PBEsol run on rock-salt LiBr finished: elastic constant C33 = 52.3 GPa, elastic constant C44 = 19.8 GPa, elastic constant C66 = 19.8 GPa [experiment: C44 19.1 GPa (single crystal, 298 K)]
revPBE run on Al2 Ce1 in Fd-3m finished: elastic constant C33 = 148 GPa, elastic constant C44 = 43.0 GPa, elastic constant C66 = 43.0 GPa